## Y3CuO6 [P-1]
GW (G0W0 from r2SCAN) results
calculated min. direct gap: 2.58 eV
renormalisation factor Z at the valence-band maximum: 0.74
QP weight at the CBM: 0.71
bandgap calculated with spin–orbit coupling (SOC): 2.47 eV
calculated min. direct gap (incl. SOC): 2.57 eV